First-principles data

At the HSE06@PBE level, a nanosheet of Sb$_2$S$_3$ (uniaxial strain of -1.6% parallel to the shortest primitive vector) shows a theoretical band gap of 1.22 eV.

According to r²SCAN, TaWN2 (Cm) has a crystal density of 13.18 g/cc, a nearest-neighbor distance averaged over all atoms of 1.964 Å, a unit-cell edge length a of 13.34 Å, a b lattice parameter of 3.040 Å, a unit cell dimension c of 5.281 Å and an interaxial angle β in the conventional cell of 112.5 °.